Simulation summary

compound	symmetry	system	method	remark	result
clean amorphous Al2O3 surface	-	C atom (in C2H6Al; bonded to 3 H and Al) of reacted AlMe2Cl (split into C2H6Al (on Al and O) and Cl (on Al)), adsorbate coverage of 0.90 per nm²	r2SCAN on r2SCAN+rVV10 geometries	one small patch, and a learned potential made the glass; other products may be lower	Bader charge of C (ground state) -0.75 e; Bader charge of C (with the core hole, counting its charge) -1.38 e; adsorbate's gain of Bader electrons with the core hole (which overstates the charge transfer) 0.12
the gas-phase dissociative ionization e⁻ + SbCl2(NMe2) → SbCl2 + NMe2⁺ + 2 e⁻	-	-	CCSD(T)//ωB97X-D3(BJ)	not checked against measurements; a ground state's spin is unsure; the ion is taken intact, though it has a lower isomer	thermochemical threshold energy at 0 K 11.42 eV
dissociation step cyclo[CH2CHCHCHCHCH]_ads → C6H6_ads + H_ads on the Mo(321) slab	-	-	r2SCAN+rVV10//rev-vdW-DF2	the same calculation in rev-vdW-DF2 missed its lab check	activation barrier from the adsorbed reactant 0.22 eV
tantalum impurity at the (11-24)[1-100] symmetric tilt boundary in hexagonal close-packed ruthenium	-	Ru substitutional site, 1.8 Å off the boundary plane, 1 solute/0.65 nm²	r²SCAN	this method missed its lab check	segregation energy from a substitutional site in bulk Ru (negative if bound) -0.39 eV
single-atom Au on a suspended graphene sheet with a 4N-substituted divacancy rim	-	relaxed adsorption geometry	r2SCAN+rVV10	this method missed its lab check	distance from the sheet's mid-plane 0.00 Å
direct conversion of solid W2Cl10 into W2Cl10 vapor	-	hypothetical P-1 molecular crystal with the packing of its Mo counterpart, primitive cell with Z = 1	r2SCAN+rVV10//rev-vdW-DF2	the same calculation in rev-vdW-DF2 missed its lab check on differences between like compounds; the crystal's electronic state is unsure	static sublimation energy (no vibrations) 128.9 kJ/mol; sublimation enthalpy at 298 K 124.0 kJ/mol
hexagonal GaN	-	gallium-site strontium (SrGa), total spin moment of 2 μB in the +1 charge state and 1 μB in the 0 charge state	HSE06	-	transition level above valence band (+1/0) 0.27 eV; transition level below conduction band (+1/0) 2.95 eV
a-MoO3 with 4.1 OH/nm² (Mo native oxide model)	-	reaction O-H* + MoCl5 → O-MoCl4* + HCl at a full inhibitor layer of aniline (bound by aniline + OH* → C6H6N* + H2O; 2.7 per nm²), slab cell with a surface area of 1.46 nm²	r2SCAN+rVV10	not checked against measurements; a higher saddle may lie on the way; a structure isn't fully relaxed; from a constrained structure, not a true saddle; one patch of a glass that a learned potential made	transition-state energy (relative to the separated reactants) -0.56 eV; activation barrier (from the adsorbed state) 0.61 eV; shift of the transition-state energy by the inhibitor (inhibited less uninhibited surface, each at its best site) -0.27 eV
amorphous SiO2 with 1.4 free OH per nm²	-	one impact of a neutral 25 eV Ar atom, incident along the normal, on a line that passes 1.52 Å from O 3.6 Å below the top and 1.12 Å from O 6.3 Å below the top, slab at 0 K	r2SCAN molecular dynamics	not checked against measurements; the total energy wasn't well conserved; one trajectory, not a mean; a learned potential made the glass	kinetic energy of the reflected Ar 1.35 eV; share of its energy that the reflected Ar keeps 5.4 %
diamond cubic Si	Fd-3m	substitutional bismuth atom (BiSi), most stable geometry for each charge state	HSE06	-	relaxation volume (charge 0) 13.3 Å³; slope of the formation energy with tensile biaxial strain in the (001) plane (charge 0) -102 meV/%; slope of the formation energy with tensile strain under uniaxial stress along [110] (charge 0) -48 meV/%
gaseous In(NH2)3	-	name: triamidoindium	r2SCAN-D4//ωB97X-D3(BJ)	not checked against measurements	vertical ionization energy 8.34 eV; adiabatic ionization energy 8.16 eV; adiabatic electron affinity 0.66 eV; anion vertical detachment energy 1.28 eV
A-La2O3	-	lanthanum-site zinc (ZnLa), total spin moment of 2 μB in the +1 charge state and 1 μB in the 0 charge state	HSE06	the same atoms are lower as another defect; such energies were too low in their lab check	vertical emission energy if radiative (electron capture at charge +1) 3.45 eV
CoF adsorbed on Co/Si-terminated CoSi(100)	-	-	rev-vdW-DF2	-	net Bader charge on the adsorbate -0.64 e; work function change on adsorption (one adsorbate per 1.17 nm²) 0.18 eV; highest harmonic wavenumber of the adsorbate 453 cm-1
low-density a-InGaZnO4 (ρ = 5.24 g/cm³)	-	O atom (bonded to 2 In and 2 Zn; 3.19 Å from the defect) at interstitial H (charge +1; as a hydroxyl; nearest metals In at 2.6 Å, Zn at 2.6 Å, Ga at 2.7 Å, In at 2.8 Å and Zn at 2.8 Å)	r²SCAN	such values missed their lab check; a learned potential made the glass	quadrupole coupling C_Q of ¹⁷O 2.39 MHz; field-gradient asymmetry η 0.42
formation of the CoCl⁺/Br⁻ ion pair in electron collisions with free CoClBr molecules	-	-	PBE0-D3(BJ)//ωB97X-D3(BJ)	not checked against measurements	thermochemical threshold energy at 0 K 9.02 eV
CHC(C)CHCHC on Si-terminated NiSi2(111)	-	-	optB88-vdW//rev-vdW-DF2	the same calculation in rev-vdW-DF2 missed its lab check; the surface itself rearranges	formation energy (against CH4(g) and H2(g)) 8.75 eV